Simulation summary

Q: What does MACE-MPA-0 (machine-learned potential) give for a neutral missing Mg atom (VMg) in MgSc<sub>2</sub>RuC [P4/mmm] (pure-element reservoirs, 30-atom supercell)?
A: The energy of formation is 1.02 eV.

Task: estimate the r²SCAN+rVV10 result for a neutral Ge-on-Pd antisite defect (GePd) in WPdNi<sub>2</sub>Ge<sub>2</sub> [P4mm] (pure-element reservoirs, 24-atom supercell).
Answer: energy of formation 1.45 eV

Q: What does GGA-PBEsol give for a neutral Sb vacancy (site 3 of 4) in Ga5Al2Sb7 [P1] (28-atom cell, from the pure elements)?
A: The energy of formation is 2.94 eV.

Q: What does GGA-PBEsol give for a neutral missing P atom (VP) (site 3 of 7) in Ga<sub>4</sub>Al<sub>4</sub>NP<sub>7</sub> [Cm] (pure-element reservoirs, 32-atom supercell)?
A: The energy of formation is 2.85 eV.

Q: What does PET-OMat-S (machine-learned potential) give for a neutral Cu-on-Se antisite defect (CuSe) in CuMn<sub>2</sub>InSe<sub>4</sub> [I-42m] (pure-element reservoirs, 32-atom supercell) (remark: doubtful)?
A: The energy of formation is 2.97 eV.

Task: estimate the r²SCAN result for a neutral missing Ba atom (VBa) in NaBa<sub>3</sub>SbO<sub>6</sub> [R-3c] (pure-element reservoirs, 44-atom supercell).
Answer: energy of formation 9.00 eV

Task: estimate the GGA-PBEsol result for a neutral missing Ag atom (VAg) (site 3 of 3) in Ba<sub>6</sub>Ag<sub>5</sub>Ga [C2/m] (pure-element reservoirs, 24-atom supercell).
Answer: energy of formation 0.44 eV

Task: estimate the PET-OMat-S (machine-learned potential) result for a neutral Sb-on-Pt antisite defect (SbPt) (6-fold site) in CaPt<sub>7</sub>Sb<sub>2</sub>P<sub>2</sub> [I4/mmm] (pure-element reservoirs, 24-atom supercell).
Answer: energy of formation 2.11 eV

Q: What does optB88-vdW give for a neutral missing Se atom (VSe) (site 4 of 5) in Cd<sub>5</sub>ZnSe<sub>5</sub>Te [Pmm2] (pure-element reservoirs, 24-atom supercell) (remark: doubtful: it includes the strain energy of another functional's geometry)?
A: The energy of formation is 2.35 eV.

Task: estimate the r²SCAN result for a neutral Cu-on-Al antisite defect (CuAl) in Cu<sub>7</sub>Al [Fm-3m] (32-atom host supercell, Cu-rich regime).
Answer: energy of formation 0.08 eV

Q: What does HSE give for a neutral missing Rh atom (VRh) (site 1 of 2) in MgRh<sub>2</sub>BiO<sub>6</sub> [R3] (pure-element reservoirs, 40-atom supercell) (remark: doubtful: it includes the strain energy of another functional's geometry)?
A: The energy of formation is 2.93 eV.

Task: estimate the rVV10 result for a neutral interstitial Li atom (Li<sub>i</sub>) in Sc<sub>2</sub>GeSe<sub>4</sub> [R3m] (pure-element reservoirs, 28-atom supercell).
Answer: energy of formation -1.59 eV

Task: estimate the GGA-PBEsol result for a neutral missing Ca atom (VCa) in CaTl<sub>2</sub>O<sub>4</sub> [Cmcm] (pure-element reservoirs, 42-atom supercell).
Answer: energy of formation 8.82 eV

Task: estimate the r²SCAN+D3(BJ) result for a neutral Te-on-Ca antisite (site 2 of 2) in Ca3Sb2S4Te2 [C2/m] (33-atom cell, from the pure elements).
Answer: energy of formation 6.09 eV

Task: estimate the PET-OMAD-S (machine-learned potential) result for a neutral Cu-on-Sc antisite (site 3 of 3) in Sc5CuZn4 [P4/mmm] (40-atom cell, from the pure elements).
Answer: energy of formation 0.96 eV

Task: estimate the GGA-PBEsol result for a neutral missing P atom (VP) in Ga<sub>3</sub>PSb<sub>2</sub> [P3m1] (pure-element reservoirs, 24-atom supercell).
Answer: energy of formation 2.18 eV